DFT results

monoclinic hafnium oxide (P2_1/c, No. 14), (S_O–Zr_Hf) defect complex / PBE0 / binding energy (positive if they attract) (S_O(+4) + Zr_Hf(0) → S_O–Zr_Hf(+4)) -0.03 eV / binding energy (positive if they attract) (S_O(+2) + Zr_Hf(0) → S_O–Zr_Hf(+2)) 0.04 eV / binding energy (positive if they attract) (S_O(0) + Zr_Hf(0) → S_O–Zr_Hf(0)) 0.04 eV / binding energy (positive if they attract) (S_O(-1) + Zr_Hf(0) → S_O–Zr_Hf(-1)) 0.32 eV
aluminum nitride, (C_N–Y_Al) defect complex / DFT-r2SCAN / binding energy (positive if they attract) (C_N(+3) + Y_Al(0) → C_N–Y_Al(+3)) 1.50 eV / binding energy (positive if they attract) (C_N(0) + Y_Al(0) → C_N–Y_Al(0)) 0.62 eV / binding energy (positive if they attract) (C_N(-1) + Y_Al(0) → C_N–Y_Al(-1)) -0.16 eV
alpha-quartz silica (P3_221, No. 154), (As_Si–P_Si) defect complex / DFT-r2SCAN / binding energy (positive if they attract) (As_Si(+1) + P_Si(+1) → As_Si–P_Si(+2)) -1.19 eV
m-zirconia, (Ca_Zr–Mg_Zr) defect complex / DFT-r2SCAN / binding energy (positive if they attract) (Ca_Zr(-2) + Mg_Zr(-2) → Ca_Zr–Mg_Zr(-4)) -0.57 eV